CaHfPt2Al in I-4m2
functional: PET-OMAD-S (machine-learned potential)
lowest Γ-point phonon frequency excluding acoustic modes (imaginary reported as negative): 89.45 1/cm

O8 Sn1 Sr6 in Fm-3m
functional: MACE-MPA-0 (machine-learned potential)
E_f: -2.69 eV per atom